Simulation summary

non-crystalline InGaZnO₄ formed by cooling at 3 kelvin per picosecond, O atom (bonded to 1 In, 1 Ga and 1 Zn; 3.80 Å from the defect) at interstitial H (charge -1; as a hydroxyl; nearest metals Zn at 2.2 Å, In at 2.6 Å, Ga at 2.6 Å, In at 2.7 Å and In at 2.8 Å) by HSE06 on r2SCAN geometries (remark: such values missed their lab check; a learned potential made the glass; metals trap two of the electrons, and in HSE06 such forms are almost never as stable as charge +1; includes a lasting rearrangement of the glass) => ¹⁷O quadrupolar coupling constant C_Q 4.29 MHz
amorphous InGaZnO_x (In/Ga/Zn molar ratio 2/1/1), O atom (bonded to 2 In and 1 Zn; to 2 In, 1 Ga and 1 Zn without the defect; 3.82 Å from the defect) at interstitial H (charge +1; as a hydroxyl; nearest metals In at 2.5 Å, Ga at 2.7 Å, In at 2.7 Å, In at 2.8 Å and In at 3.1 Å) by r²SCAN (remark: such values missed their lab check; a learned potential made the glass) => ¹⁷O quadrupolar coupling constant C_Q 4.61 MHz, quadrupolar asymmetry parameter η_Q 0.41
amorphous InGaZnO_x (In/Ga/Zn molar ratio 1/3/6), O atom (bonded to 4 Zn; 3.61 Å from the defect) at interstitial H (charge -1; as H on metal; nearest metals Zn at 1.7 Å, Zn at 1.7 Å, Zn at 2.9 Å, Ga at 3.0 Å and Zn at 3.3 Å) by LAK on r2SCAN geometries (remark: such values missed their lab check; a learned potential made the glass; usually not the lowest form at this charge; includes a lasting rearrangement of the glass) => ¹⁷O quadrupolar coupling constant C_Q 2.81 MHz
amorphous InGaZnO_x (In/Ga/Zn molar ratio 1/3/2), O atom (bonded to 2 Ga and 2 Zn; 3.24 Å from the defect) at interstitial H (charge -1; as H on metal; nearest metals Zn at 1.9 Å, In at 1.9 Å, Ga at 2.6 Å, In at 2.8 Å and Zn at 2.8 Å) by r²SCAN (remark: such values missed their lab check; a learned potential made the glass; usually not the lowest form at this charge; includes a lasting rearrangement of the glass) => ¹⁷O quadrupolar coupling constant C_Q 2.88 MHz, quadrupolar asymmetry parameter η_Q 0.82
amorphous Ga-Zn oxide (Ga:Zn = 5:1), O atom (bonded to 3 Ga; 3.40 Å from the defect) at an O vacancy (charge 0; the missing O was bonded to 2 Ga and 1 Zn; nearest metals Ga at 1.6 Å, Ga at 1.8 Å, Zn at 2.5 Å, Ga at 3.0 Å and Ga at 3.3 Å) by LAK on r2SCAN geometries (remark: such values missed their lab check; a learned potential made the glass) => ¹⁷O quadrupolar coupling constant C_Q 5.06 MHz
amorphous In-Zn oxide (In:Zn = 1:5), O atom (bonded to 1 In and 3 Zn; 3.07 Å from the defect) at interstitial H (charge +1; as a hydroxyl; nearest metals Zn at 2.4 Å, Zn at 2.4 Å, Zn at 2.6 Å, Zn at 2.7 Å and Zn at 2.7 Å) by HSE06 on r2SCAN geometries (remark: such values missed their lab check; a learned potential made the glass) => ¹⁷O quadrupolar coupling constant C_Q -1.33 MHz
amorphous InGaZnO_x (In/Ga/Zn molar ratio 5/1/3), O atom (bonded to 3 In; 3.18 Å from the defect) at an O vacancy holding two H (charge +2; as one H on metal and a hydroxyl; the missing O was bonded to 3 In and 1 Zn; nearest metals In at 2.0 Å, In at 2.5 Å, In at 2.6 Å, Zn at 2.6 Å and In at 3.6 Å) by LAK on r2SCAN geometries (remark: such values missed their lab check; a learned potential made the glass) => ¹⁷O quadrupolar coupling constant C_Q 5.69 MHz
non-crystalline In-Ga oxide of metal composition In:Ga = 3:1, O atom (neighbours Ga at 1.82 Å (which has 4 O), In at 2.05 Å (5 O), In at 2.22 Å (7 O); 2.52 Å from the defect) at an O vacancy holding two H (charge 0; as two H on metals; the missing O was bonded to 1 In and 2 Ga; nearest metals Ga at 1.8 Å, In at 2.2 Å, Ga at 2.5 Å, Ga at 2.9 Å and Ga at 3.5 Å) by LAK on r2SCAN geometries (remark: such values missed their lab check; a learned potential made the glass) => ¹⁷O quadrupolar coupling constant C_Q 5.46 MHz, quadrupolar asymmetry parameter η_Q 0.17